Computed values

According to DFT-r2SCAN, the (311) surface of HfSn2 [Fddd] has a non-dissociative H₂ adsorption energy with the r2SCAN functional of -0.48 eV.